Calculations on neutral oxygen in an interstitial position (O_{i}) in MgMo2Si2 (P4/mbm) (relative to the pure elements, supercell of 30 atoms) with DFT-LDA (remark: doubtful: it includes the strain energy of another functional's geometry) yield a formation energy E_f of -1.95 eV. Calculations on a neutral missing magnesium atom (VMg) in MgCo (Fd-3m) (24-atom host supercell, Co-rich regime) with GGA-PBEsol yield a formation energy E_f of 1.83 eV. With PET-OMat-S (machine-learned potential), we obtain for a neutral missing rhodium atom (Va_{Rh}) in V6RhPd (Pm-3) (relative to the pure elements, supercell of 32 atoms) a formation energy E_f of 3.90 eV. Calculations on a neutral As vacancy (site 2 of 2) in Ga4As3Sb (Pmm2) (32-atom cell, from the pure elements) with MS0 (remark: doubtful: it includes the strain energy of another functional's geometry) yield a formation energy E_f of 3.42 eV. Calculations on a neutral H interstitial in Zr2VS4Te2 (Cm) (27-atom cell, from the pure elements) with r²SCAN (remark: doubtful: it includes the strain energy of another functional's geometry) yield a formation energy E_f of -0.22 eV. With DFT-LDA, we obtain for a neutral missing nitrogen atom (VN) in GaBNP (Pmc21) (relative to the pure elements, supercell of 32 atoms) (remark: doubtful: it includes the strain energy of another functional's geometry) a formation energy E_f of 3.67 eV. Calculations on a neutral Ba vacancy (site 1 of 2) in Ba3ScFe2O9 (P-3m1) (30-atom cell, from the pure elements) with r²SCAN yield a formation energy E_f of 9.35 eV. Calculations on a neutral missing tellurium atom (VTe) (site 2 of 3) in ordered PtS0.8Se0.6Te0.6 (P3m1) (relative to the pure elements, supercell of 45 atoms) with PET-MAD-S 1.6 (machine-learned potential) (remark: doubtful: it includes the strain energy of another functional's geometry) yield a formation energy E_f of 1.63 eV. With GGA-PBEsol, we obtain for a neutral missing zinc atom (VZn) (site 2 of 5) in Cd2Zn5S6Se (R3m) (relative to the pure elements, supercell of 42 atoms) (remark: doubtful) a formation energy E_f of 3.93 eV. With DFT-LDA, we obtain for neutral antisite indium on the aluminum sublattice (InAl) (site 1 of 4) in ordered In0.25Al0.75P (P-4m2) (relative to the pure elements, supercell of 32 atoms) (remark: doubtful: it includes the strain energy of another functional's geometry) a formation energy E_f of 0.73 eV. Calculations on a neutral missing silver atom (VAg) (next to 6 Ag and 6 Al) in Ag3Al5 (P2/m) (32-atom host supercell, Ag-rich regime) with GGA-PBEsol yield a formation energy E_f of 0.80 eV. With PET-OMat-S (machine-learned potential), we obtain for a neutral H interstitial in ZrInSb2 (Amm2) (24-atom cell, from the pure elements) a formation energy E_f of 0.62 eV. With r²SCAN, we obtain for the neutral aluminum self-interstitial (Al_{i}) in In2AlAsSb2 (I-4m2) (relative to the pure elements, supercell of 30 atoms) a formation energy E_f of 2.49 eV. With GGA-PBEsol, we obtain for a neutral missing barium atom (VBa) in Ba2La2Co4O11 (Pmmm) (relative to the pure elements, supercell of 38 atoms) a formation energy E_f of 5.97 eV. Calculations on a neutral missing aluminum atom (VAl) (site 2 of 2) in LiAgAl2Se4 (I-4) (relative to the pure elements, supercell of 32 atoms) with SevenNet-l3i5 (machine-learned potential) yield a formation energy E_f of 3.92 eV. Calculations on a neutral Au interstitial in Ba2Au3Sn4As (P-4m2) (30-atom cell, from the pure elements) with r²SCAN yield a formation energy E_f of 0.52 eV.